Simulation summary

[r2SCAN+rVV10] free-standing 2H-MoS₂ monolayer containing Ni_Mo beside V_S (remark: a lower bound, as the guest's own compounds aren't counted; not checked against measurements): formation energy when neutral (Mo-rich, with Ni from fcc Ni) = 4.18 eV, formation energy when neutral (S-rich, with Ni from fcc Ni) = 2.79 eV